1. Ti$_{4}$In$_{2}$BO in P$\bar{3}$m1: PBEsol ρ 6.202 g/cm³, avg. NN distance r$_{NN}$ 2.340 Å, unit-cell parameter a 3.168 Å, unit cell dimension c 13.80 Å, mean distance between the boron site and the 6 closest atoms 2.169 Å